First-principles data

trigonal Mo2Nb2SeTe7 [P3m1] / SG4 (remark: doubtful: it includes the strain energy of another functional's geometry) / E_form: -0.41 eV per atom
tetragonal NiPt12Re3 [P4/mmm] / DFT-r2SCAN / atomic volume: 15.0 Å^3/atom
trigonal Cl6CsMnY [P-31m] / DFT-HSE06 / theoretical E_gap: 2.65 eV
rhombohedral CdCl6In2Sr [R3], fixed CaIn2CdCl6 cell / HSE12 / theoretical lowest direct band-gap energy E_dir: 4.599 eV